Calculated properties

* C3I6 (P-1): HSE06+D3(BJ) calculated smallest valence-to-conduction band gap at the same k-point 1.709 eV
* As2O7Si (P6_3/m): hybrid DFT (HSE06) calculated energy band gap 5.40 eV
* AlFe4GaLa4 (C2): DFT-PBEsol Fe-site bond distance averaged over the first neighbor shell 2.747 Å
* LaYScAlO6 (R3), -0.5% uniaxial strain along [11-20]: DFT (r2SCAN) strain energy Es 0.253 meV/atom, axial stress under uniaxial loading (tensile positive) -1.138 GPa
* Al4NiRu2 (R-3m): DFT-PBEsol density of states N(E) averaged over approximately EF ± 0.2 eV 0.455 states/eV per atom, Hill-averaged shear modulus GH 60.35 GPa, E_Hill 161.3 GPa, c11 272.0 GPa, c12 121.4 GPa, c13 121.8 GPa
* Se3Sn4Te (Pm): rev-vdW-DF2 average nearest-neighbor distance at the 3-coordinate Sn site 2.862 Å
* NiTa4 (I4/m), in the Ta4Pd lattice: HISS calculated energy band gap 0.00 eV
* CoFe3Mn (I4mm): DFT-PBEsol density of states N(E) averaged over approximately EF ± 0.2 eV 0.966 states/eV per atom, near-EF spin polarization 10.84 %, largest atomic spin magnetic moment 2.586 Bohr magnetons
* BaRhIrSn2 (P4/nmm): SCAN R(589 nm) 55.82 %, real refractive index (589 nm) 2.429, extinction coefficient at 589 nm 3.199, real refractive index (193 nm) 1.883, extinction coefficient at 193 nm 1.610
* Ir6TiV (P-6m2): r2SCAN+D3(BJ) average volume per atom 13.9 Å^3/atom
* HfPt2Se5Te (P3m1), (0001) plane strained biaxially by +0.75%: MS-B86bl calculated energy band gap 0.00 eV
* Pd2Fe3Co2 (Imm2): DFT-PBEsol net spin moment 1.76 μ_B/atom